hexagonal Li2NiSi3 [P6_3/mmc] was studied in r²SCAN, where its imaginary part of the interband dielectric function at 0.5 eV equals 18, its imaginary part of the interband dielectric function at 0.75 eV equals 14, its imaginary part of the interband dielectric function at 1 eV equals 21, its imaginary part of the interband dielectric function at 1.25 eV equals 41, its imaginary part of the interband dielectric function at 1.5 eV equals 37 and its imaginary part of the interband dielectric function at 2 eV equals 33.

Within r²SCAN, orthorhombic LaScSi4 [Pbam] is found to have an imaginary part of the interband dielectric function at 0.5 eV of 111, an imaginary part of the interband dielectric function at 0.75 eV of 65, an imaginary part of the interband dielectric function at 1 eV of 42, an imaginary part of the interband dielectric function at 1.25 eV of 38, an imaginary part of the interband dielectric function at 1.5 eV of 33 and an imaginary part of the interband dielectric function at 2 eV of 23.

Sc2ZrCu3Al3 [Amm2] was studied in r²SCAN, where its imaginary part of the interband dielectric function at 0.5 eV equals 48, its imaginary part of the interband dielectric function at 0.75 eV equals 46, its imaginary part of the interband dielectric function at 1 eV equals 36, its imaginary part of the interband dielectric function at 1.25 eV equals 34, its imaginary part of the interband dielectric function at 1.5 eV equals 27 and its imaginary part of the interband dielectric function at 2 eV equals 21.

monoclinic ScHf3Pd4 [Pm] was studied in r²SCAN, where its imaginary part of the interband dielectric function at 0.5 eV equals 80, its imaginary part of the interband dielectric function at 0.75 eV equals 50, its imaginary part of the interband dielectric function at 1 eV equals 31, its imaginary part of the interband dielectric function at 1.25 eV equals 27, its imaginary part of the interband dielectric function at 1.5 eV equals 22 and its imaginary part of the interband dielectric function at 2 eV equals 17.